When a defect pair of Zn-site Li and a vacant In site in indium gallium zinc oxide InGaZnO₄ in P2/m (cation-ordered cell, minimum-energy defect configuration for every charge state) is calculated with HSE06 (remark: the pair may not be bound; the supercell may bias an open shell's anisotropy; not checked against measurements), the hydrostatic strain-induced shift in formation energy for charge state q = -3 at ΔV/V = -1.5%, with E_F at the valence band maximum is -25 meV, the hydrostatic strain-induced shift in formation energy for charge state q = -3 at ΔV/V = +1.5%, with E_F at the valence band maximum is 3 meV, the change in defect formation energy at -2% biaxial strain in the (001) plane for charge state -3, with the Fermi level at the VBM is 59 meV, the change in defect formation energy at +2% biaxial strain in the (001) plane for charge state -3, with the Fermi level at the VBM is -240 meV, the change in defect formation energy at -1% strain under uniaxial stress along [100], charge state -3, Fermi level at the VBM is 1 meV and the change in defect formation energy at +1% strain under uniaxial stress along [100], charge state -3, Fermi level at the VBM is -16 meV.
When Zn-site Bi in zinc oxide ZnO (energetically preferred configuration in each charge state) is calculated with HSE06 (remark: not checked against measurements), the hydrostatic strain-induced shift in formation energy for charge state q = +1 at ΔV/V = -1.5%, with E_F at the valence band maximum is 204 meV, the hydrostatic strain-induced shift in formation energy for charge state q = +1 at ΔV/V = +1.5%, with E_F at the valence band maximum is -197 meV, the change in defect formation energy at -2% biaxial strain in the (001) plane for charge state +1, with the Fermi level at the VBM is 282 meV, the change in defect formation energy at +2% biaxial strain in the (001) plane for charge state +1, with the Fermi level at the VBM is -351 meV, the change in defect formation energy at -1% strain under uniaxial stress along [100], charge state +1, Fermi level at the VBM is 59 meV and the change in defect formation energy at +1% strain under uniaxial stress along [100], charge state +1, Fermi level at the VBM is -32 meV.
When P on Si's site next to interstitial O in beta-Si3N4 in P63/m (in its lowest form at each charge) is calculated with HSE06 (remark: the supercell may bias an open shell's anisotropy; not checked against measurements), the ΔE_f (q = 0) at a hydrostatic volume change ΔV/V_0 = -1.5% is 48 meV, the ΔE_f (q = 0) at a hydrostatic volume change ΔV/V_0 = +1.5% is -56 meV, the ΔE_form (+2% biaxial strain, (001) plane, q = 0) is -493 meV, the E_form(ε = -1%) − E_form(ε = 0), uniaxial σ ∥ [100], q = 0, lowest-energy orientation is 41 meV and the E_form(ε = +1%) − E_form(ε = 0), uniaxial σ ∥ [100], q = 0, lowest-energy orientation is -96 meV.
When Zn on Al's site next to interstitial H in wurtzite AlN in P63mc (in its lowest form at each charge) is calculated with HSE06 (remark: not checked against measurements), the hydrostatic strain-induced shift in formation energy for charge state q = +1 at ΔV/V = -1.5%, with E_F at the valence band maximum is 176 meV, the hydrostatic strain-induced shift in formation energy for charge state q = +1 at ΔV/V = +1.5%, with E_F at the valence band maximum is -173 meV, the change in defect formation energy at -2% biaxial strain in the (001) plane for charge state +1, with the Fermi level at the VBM is 24 meV, the ΔE_form (-1% strain, uniaxial stress ∥ [100], q = +1, E_F at VBM, most stable orientation) is -29 meV and the ΔE_form (+1% strain, uniaxial stress ∥ [100], q = +1, E_F at VBM, most stable orientation) is -43 meV.
We ran HSE06 on a defect pair of the vacancy and the O interstitial in Si (energetically preferred configuration in each charge state) and found that its ΔE_f (q = 0) at a hydrostatic volume change ΔV/V_0 = -1.5% is -156 meV, its ΔE_f (q = 0) at a hydrostatic volume change ΔV/V_0 = +1.5% is 132 meV, its change in defect formation energy at -2% biaxial strain in the (001) plane, most favorable orientation, charge state 0 is -787 meV, its change in defect formation energy at +2% biaxial strain in the (001) plane, most favorable orientation, charge state 0 is -11 meV, its E_form(ε = -1%) − E_form(ε = 0), uniaxial σ ∥ [110], q = 0, lowest-energy orientation is -186 meV and its E_form(ε = +1%) − E_form(ε = 0), uniaxial σ ∥ [110], q = 0, lowest-energy orientation is -1 meV.
We ran HSE06 on a defect pair of the H interstitial and a native O interstitial in c-In₂O₃ (energetically preferred configuration in each charge state) (remark: not checked against measurements) and found that its hydrostatic strain-induced shift in formation energy for charge state q = +1 at ΔV/V = -1.5%, with E_F at the valence band maximum is 189 meV, its hydrostatic strain-induced shift in formation energy for charge state q = +1 at ΔV/V = +1.5%, with E_F at the valence band maximum is -183 meV, its formation energy shift for q = +1 at E_F = E_V under -2% in-plane biaxial strain on (001), energetically preferred orientation is 187 meV, its formation energy shift for q = +1 at E_F = E_V under +2% in-plane biaxial strain on (001), energetically preferred orientation is -310 meV, its ΔE_form (-1% strain, uniaxial stress ∥ [110], q = +1, E_F at VBM, most stable orientation) is 27 meV and its ΔE_form (+1% strain, uniaxial stress ∥ [110], q = +1, E_F at VBM, most stable orientation) is -62 meV.
When Ti on Hf's site next to interstitial O in monoclinic HfO2 in P21/c (in its lowest form at each charge) is calculated with HSE06 (remark: not checked against measurements), the hydrostatic strain-induced shift in formation energy for charge state q = -2 at ΔV/V = -1.5%, with E_F at the valence band maximum is -60 meV, the hydrostatic strain-induced shift in formation energy for charge state q = -2 at ΔV/V = +1.5%, with E_F at the valence band maximum is 90 meV, the change in defect formation energy at -2% biaxial strain in the (001) plane for charge state -2, with the Fermi level at the VBM is -111 meV, the change in defect formation energy at +2% biaxial strain in the (001) plane for charge state -2, with the Fermi level at the VBM is 153 meV, the change in defect formation energy at -1% strain under uniaxial stress along [100], charge state -2, Fermi level at the VBM is -31 meV and the change in defect formation energy at +1% strain under uniaxial stress along [100], charge state -2, Fermi level at the VBM is 42 meV.
When C-site Si in rocksalt TaC in Fm3̄m is calculated with PBEsol (remark: not checked against measurements), the formation energy change ΔE_form for a -1.5% hydrostatic change in cell volume is 345 meV, the formation energy change ΔE_form for a +1.5% hydrostatic change in cell volume is -339 meV, the ΔE_f at -2% biaxial strain in the (001) plane is 806 meV, the ΔE_f at +2% biaxial strain in the (001) plane is -721 meV, the strain-induced shift in formation energy, uniaxial stress along [100], ε = -1% is 171 meV and the strain-induced shift in formation energy, uniaxial stress along [100], ε = +1% is -159 meV.
When O-site C in magnesium oxide MgO (energetically preferred configuration in each charge state) is calculated with HSE06 (remark: the supercell may bias an open shell's anisotropy; not checked against measurements), the ΔE_f (q = 0) at a hydrostatic volume change ΔV/V_0 = -1.5% is 108 meV, the ΔE_f (q = 0) at a hydrostatic volume change ΔV/V_0 = +1.5% is -105 meV, the change in defect formation energy at -2% biaxial strain in the (001) plane, most favorable orientation, charge state 0 is 210 meV, the change in defect formation energy at +2% biaxial strain in the (001) plane, most favorable orientation, charge state 0 is -179 meV, the E_form(ε = -1%) − E_form(ε = 0), uniaxial σ ∥ [110], q = 0, lowest-energy orientation is 19 meV and the E_form(ε = +1%) − E_form(ε = 0), uniaxial σ ∥ [110], q = 0, lowest-energy orientation is -71 meV.
When a defect pair of Si-site B and a vacant C site in zincblende SiC (energetically preferred configuration in each charge state) is calculated with HSE06 (remark: not checked against measurements), the hydrostatic strain-induced shift in formation energy for charge state q = +1 at ΔV/V = -1.5%, with E_F at the valence band maximum is -157 meV, the hydrostatic strain-induced shift in formation energy for charge state q = +1 at ΔV/V = +1.5%, with E_F at the valence band maximum is 142 meV, the formation energy shift for q = +1 at E_F = E_V under -2% in-plane biaxial strain on (001), energetically preferred orientation is -240 meV, the formation energy shift for q = +1 at E_F = E_V under +2% in-plane biaxial strain on (001), energetically preferred orientation is 361 meV, the ΔE_form (-1% strain, uniaxial stress ∥ [110], q = +1, E_F at VBM, most stable orientation) is -65 meV and the ΔE_form (+1% strain, uniaxial stress ∥ [110], q = +1, E_F at VBM, most stable orientation) is 48 meV.
When Al-site Sb in L12 Al₃Sc in Pm3̄m is calculated with PBEsol (remark: not checked against measurements), the formation energy change ΔE_form for a -1.5% hydrostatic change in cell volume is 67 meV, the formation energy change ΔE_form for a +1.5% hydrostatic change in cell volume is -66 meV, the change in defect formation energy at -2% biaxial strain in the (001) plane, most favorable orientation is 126 meV, the change in defect formation energy at +2% biaxial strain in the (001) plane, most favorable orientation is -154 meV, the E_form(ε = -1%) − E_form(ε = 0), uniaxial σ ∥ [100], lowest-energy orientation is 26 meV and the E_form(ε = +1%) − E_form(ε = 0), uniaxial σ ∥ [100], lowest-energy orientation is -33 meV.
When P-site O in gallium phosphide GaP (energetically preferred configuration in each charge state) is calculated with HSE06 (remark: not checked against measurements), the hydrostatic strain-induced shift in formation energy for charge state q = -1 at ΔV/V = -1.5%, with E_F at the valence band maximum is -135 meV, the hydrostatic strain-induced shift in formation energy for charge state q = -1 at ΔV/V = +1.5%, with E_F at the valence band maximum is 123 meV, the formation energy shift for q = -1 at E_F = E_V under -2% in-plane biaxial strain on (001), energetically preferred orientation is -561 meV, the formation energy shift for q = -1 at E_F = E_V under +2% in-plane biaxial strain on (001), energetically preferred orientation is -74 meV, the ΔE_form (-1% strain, uniaxial stress ∥ [110], q = -1, E_F at VBM, most stable orientation) is -180 meV and the ΔE_form (+1% strain, uniaxial stress ∥ [110], q = -1, E_F at VBM, most stable orientation) is -63 meV.
When Ti on Al's site in theta-CuAl2 in I4/mcm is calculated with PBEsol (remark: not checked against measurements), the formation energy change ΔE_form for a -1.5% hydrostatic change in cell volume is -6 meV, the formation energy change ΔE_form for a +1.5% hydrostatic change in cell volume is 8 meV, the ΔE_f at -2% biaxial strain in the (001) plane is -13 meV, the ΔE_f at +2% biaxial strain in the (001) plane is 11 meV, the strain-induced shift in formation energy, uniaxial stress along [100], ε = -1% is -6 meV and the strain-induced shift in formation energy, uniaxial stress along [100], ε = +1% is 2 meV.
We ran HSE06 on O-site F in alpha-Al₂O₃ in R3̄c (energetically preferred configuration in each charge state) (remark: not checked against measurements) and found that its hydrostatic strain-induced shift in formation energy for charge state q = +1 at ΔV/V = -1.5%, with E_F at the valence band maximum is 41 meV, its hydrostatic strain-induced shift in formation energy for charge state q = +1 at ΔV/V = +1.5%, with E_F at the valence band maximum is -42 meV, its change in defect formation energy at -2% biaxial strain in the (001) plane for charge state +1, with the Fermi level at the VBM is 129 meV, its change in defect formation energy at +2% biaxial strain in the (001) plane for charge state +1, with the Fermi level at the VBM is 72 meV, its ΔE_form (-1% strain, uniaxial stress ∥ [100], q = +1, E_F at VBM, most stable orientation) is 13 meV and its ΔE_form (+1% strain, uniaxial stress ∥ [100], q = +1, E_F at VBM, most stable orientation) is -10 meV.
When Pt on Ni's site in Ni in Fm-3m is calculated with RPBE (remark: this method missed its lab check), the formation energy change ΔE_form for a -1.5% hydrostatic change in cell volume is 100 meV, the formation energy change ΔE_form for a +1.5% hydrostatic change in cell volume is -93 meV, the ΔE_f at -2% biaxial strain in the (111) plane is 205 meV, the ΔE_f at +2% biaxial strain in the (111) plane is -162 meV, the strain-induced shift in formation energy, uniaxial stress along [100], ε = -1% is 19 meV and the strain-induced shift in formation energy, uniaxial stress along [100], ε = +1% is -18 meV.
When In-site Ti in indium phosphide InP (energetically preferred configuration in each charge state) is calculated with HSE06, the ΔE_f (q = 0) at a hydrostatic volume change ΔV/V_0 = -1.5% is -36 meV, the ΔE_f (q = 0) at a hydrostatic volume change ΔV/V_0 = +1.5% is 34 meV, the change in defect formation energy at -2% biaxial strain in the (001) plane, most favorable orientation, charge state 0 is -87 meV, the change in defect formation energy at +2% biaxial strain in the (001) plane, most favorable orientation, charge state 0 is 14 meV, the E_form(ε = -1%) − E_form(ε = 0), uniaxial σ ∥ [110], q = 0, lowest-energy orientation is -20 meV and the E_form(ε = +1%) − E_form(ε = 0), uniaxial σ ∥ [110], q = 0, lowest-energy orientation is 5 meV.